First-principles data

compound & space group & case & experiment & functional & remark & E$_{vac}$ − E$_{CBM}$ [eV] \\
\hline
BN & - & sheet & - & MS2 & - & 0.98 \\
Ge$_{2}$SiH & - & 2D sheet, with Br for the outermost H & - & WC & - & 4.77 \\
MgZnO$_{2}$(110) surface & P4/mmm, no. 123 & 10.6 Å film & - & HSE06@PBE & - & 2.85 \\
Ga3PAs2 & Imm2 & (010) surface, 6.0 Å film & - & DFT (PBE) & - & 4.72 \\
HfS$_{2}$(110) surface & I$\bar{4}$2d, no. 122 & 5.8 Å film & - & DFT (PBE) & doubtful: the cells may differ in a second way, such as a distortion that only some of them made, so their differences needn't come from the stated change & 4.62 \\
Zn$_{5}$S$_{2}$Se$_{2}$Te(100) surface & Imm2, no. 44 & 8.0 Å film & - & r2SCAN meta-GGA & - & 3.48 \\
Li$_{2}$HOI(001) surface & Pnma, no. 62 & 13.2 Å film & - & HSE06 hybrid DFT & - & 1.75 \\
Al$_{2}$O$_{3}$(11$\bar{2}$0) surface & R$\bar{3}$, no. 148 & 7.2 Å film & Al2O3 (amorphous): electron affinity = 3 eV & PBE0@PBE & - & 2.88 \\
InGa$_{5}$P$_{6}$(010) surface & Cm, no. 8 & 11.7 Å film & - & r2SCAN meta-GGA & - & 4.28 \\
4H-GaSe & - & 2D sheet, 3 layers & GaSe (phase not stated): electron affinity = 3.35 eV & PBE+D3(BJ) & - & 4.04 \\
Ag2Se & Cmcm & (100) surface, 9.0 Å film & - & WC & - & 4.66 \\
monoclinic HfO$_{2}$(010) surface & P2$_{1}$/c, no. 14 & 7.8 Å film & HfO2 (phase not stated): electron affinity = 2.7 eV & r2SCAN meta-GGA & - & 1.57 \\
alpha-quartz GeO$_{2}$(0001) surface & - & 11.4 Å film & - & HSE06@PBE & - & 4.46 \\
Cd$_{2}$ZnTe$_{3}$(010) surface & Imm2, no. 44 & 6.7 Å film & - & DFT (PBEsol) & - & 3.60 \\
Cd$_{2}$HgS$_{2}$Te(11$\bar{2}$0) surface & P3m1, no. 156 & 6.4 Å film & - & PW91 & - & 4.28 \\
sinoite (Si$_{2}$N$_{2}$O) & - & (010)-oriented surface, 11.0 Å film & - & DFT-LDA & - & 3.71 \\